Simulation summary

Cl8 Cs3 Re1 (space group P6₃mc) | r²SCAN+rVV10 | number of electrons in occupied 5p states per Cs atom 6.0 | occupied Cs 5p band center relative to the valence band maximum -6.53 eV | number of electrons in occupied 5d states per Re atom 4.8 | occupied Re 5d band center relative to the valence band maximum -3.52 eV | number of electrons in occupied 3p states per Cl atom 5.5 | occupied Cl 3p band center relative to the valence band maximum -2.10 eV
Cs3 F8 W1 (space group I4̄2m) | r²SCAN+U shifted to the HSE06 gap | refractive index at 589 nm (E ⊥ c) 1.60 | n (E ∥ c, λ = 589 nm) 1.62